DFT results

| Crystal | Space group | Case | Method | Remark | Result |
|---|---|---|---|---|---|
| densified amorphous SiO2 | - | one Xe atom | rev-vdW-DF2 on r²SCAN+rVV10 geometries | not checked against measurements; the glass is a bond-switching model | median permeation barrier over 5 cells (highest point on the lowest-barrier path through the glass, relative to the free gas) 4.39 eV; median diffusion barrier over 5 cells (highest point on the lowest-barrier path through the glass, relative to the lowest-energy site) 3.58 eV |
| gas-phase reaction Ga(CH2tBu)Cl2 → GaCl2 + CH2tBu | - | - | a collision-limit estimate on PBE0-D3(BJ) | not checked against measurements | common logarithm of an upper bound on the high-pressure-limit rate constant in s⁻¹ at 200 °C -12.6; common logarithm of an upper bound on the high-pressure-limit rate constant in s⁻¹ at 300 °C -6.8; common logarithm of an upper bound on the high-pressure-limit rate constant in s⁻¹ at 400 °C -2.8 |
| isolated slab with 4 metal-atom layers built from bulk P42/nmc ZrO2 in the (001) orientation | - | indexed on a 3.6 × 3.6 × 5.2 Å cell, with 2 × (O replaced by 2 F) on each face per 26 Å² cell | LDA on r²SCAN+rVV10 geometries | not checked against measurements | energy of the parent bulk crystal relative to the bulk monoclinic (P21/c) phase 54.7 meV per cation |
| InGaZnO4 (amorphous, low density, 5.24 g/cm³) | - | O atom (neighbours Zn at 1.82 Å (which has 3 O), Ga at 1.88 Å (4 O), Zn at 1.90 Å (4 O); 2.99 Å from the defect) at an O vacancy (charge 0; the missing O was bonded to 2 Ga and 1 Zn; nearest metals Ga at 1.6 Å, Ga at 1.7 Å, Zn at 2.6 Å, Ga at 3.3 Å and Zn at 3.5 Å) | r²SCAN with a full core hole | such values missed their lab check; a learned potential made the glass | chemical shift of the O K absorption edge onset vs. the same atom with the defect absent -0.70 eV; shift in the center of gravity of the O K-edge absorption relative to the same atom without the defect 0.15 eV |
| antimony–thallium neutral-atom pair in isolation | - | lowest electronic state found, relative to the separate atoms | scalar-relativistic PBE0 | not checked against measurements; lacks spin-orbit coupling, which matters here | interaction energy at a separation of 2 Å 3.773 eV; interaction energy at a separation of 2.2 Å 0.855 eV; interaction energy at a separation of 2.4 Å -0.654 eV; interaction energy at a separation of 2.6 Å -1.230 eV |
| Ni3Al | Pm-3m | interstitial B, most stable site, B next to 6 Ni, B taken from B2H6 with release of H2 | PBEsol on rescaled r²SCAN geometries | not checked against measurements; run without spin, though r2SCAN would give the crystal moments | dissolution energy neglecting zero-point vibrations -0.95 eV; solution energy including r2SCAN zero-point energy -1.25 eV |
| CH2CNC* dissociation into CH2C* and CN* on the Co/Si-terminated CoSi(100) surface | - | - | r²SCAN+rVV10//rev-vdW-DF2 | not checked against measurements; the slab's lower magnetic state isn't used | surface reaction energy ΔE, each adsorbate in its own cell 0.35 eV |
| bare NiAl(110) surface | - | surface Al atom (bonded to 6 Ni and 4 Al, and to O of the adsorbate; level with the adsorbate-free surface's top heavy atom; one of 2 alike) beside reacted N2O (split into N2 (on Ni) and O (on Al and Ni)), coverage 1.08 per nm² | r²SCAN ΔSCF on r²SCAN+rVV10 geometries | its lab check passed, but had no case like this; other products may be lower | aluminum 2p3/2 core-electron binding energy shift (ΔCEBE) from the same level in the substrate 0.36 eV; initial-state part of BE(Al 2p3/2) − BE(substrate Al 2p3/2) 0.39 eV; ΔBE_final(Al 2p3/2) vs. substrate peak -0.03 eV |